| Formula | System | Theory | Remark | Oxygen-17 quadrupolar coupling C_Q [MHz] |
|---|---|---|---|---|
| amorphous phase of InGaZnO4 (270 K/ps quench) | O atom (bonded to 2 In, 1 Ga and 1 Zn; 3.69 Å from the defect) at an O vacancy holding one H (charge +1; as H on metal; the missing O was bonded to 1 Ga and 3 Zn; nearest metals Ga at 1.8 Å, Zn at 2.1 Å, Zn at 2.3 Å, Zn at 2.8 Å and Zn at 2.9 Å) | LAK on r2SCAN geometries | such values missed their lab check; a learned potential made the glass | 3.07 |